Calculated properties

- Li$_{3}$ClIBr [Cc]: PET-OMAD-S (machine-learned potential) B$_{0}$ 20 GPa
- LaCuSb [P63/mmc]: PBEsol B$_{0}$ 82 GPa
- sodium lanthanum bismuth telluride (Na$_{2}$LaBiTe$_{4}$) [P2/m]: PET-OMat-S (machine-learned potential) B$_{0}$ 26 GPa
- Zn$_{2}$Sb$_{2}$O$_{7}$ [C2/m]: r2SCAN B$_{0}$ 79 GPa
- intermetallic ZrNb$_{4}$ [R$\bar{3}$m]: PET-OMAD-S (machine-learned potential) B$_{0}$ 129 GPa
- Ca$_{2}$SiTe$_{4}$ [I$\bar{4}$2m]: GAM (remark: doubtful: the cell is unstable against strain in DFT) B$_{0}$ 15 GPa
- Sr$_{2}$SbSnP [P2$_{1}$/m]: PET-MAD-S 1.6 (machine-learned potential) B$_{0}$ 35 GPa
- cadmium zinc fluoride (Cd$_{2}$ZnF$_{6}$) [P$\bar{3}$m1]: PBEsol B$_{0}$ 110 GPa